Computed values

Crystal, Space group, Case, Method, Result
TiLi intermetallic, "P4/nmm, No. 129", -, WC, density of states N(E) averaged over approximately EF ± 0.2 eV 0.896 states/eV per atom
LiLa2FeO6 (lithium lanthanum iron oxide), "R-3, No. 148", -2.4% biaxial strain in the (0001) plane, GGA-PBEsol, average electron effective mass 1.01 m_0
Th2N2BrCl, P21/m, -1.5% biaxial strain in the (001) plane, r²SCAN, calculated Eg (direct) 3.037 eV
BC2As, "Pmm2, No. 25", +1% biaxial strain in the (100) plane, r²SCAN, density of states N(E) averaged over approximately EF ± 0.2 eV 0.014 states/eV per atom